With GGA-PBEsol, we obtain for wurtzite boron arsenide in P6₃mc (+2.4% biaxial strain parallel to (0001)) an out-of-plane strain normal to (0001) of -0.323 %.
Calculations on NbTa2O6 in P-3m1 (+1.2% biaxial strain in the (0001) plane) with GGA-PBE yield an out-of-plane strain normal to (0001) of -1.607 %.
With GGA-PBEsol, we obtain for Li2MnF6 in P-3m1 (-1% biaxial strain in the (0001) plane) an out-of-plane strain normal to (0001) of 0.649 %.
Calculations on Ni₅CoO₆ in P3̄m1 (-1.2% biaxial strain parallel to (0001)) with GGA-PBEsol yield an out-of-plane strain normal to (0001) of 1.562 %.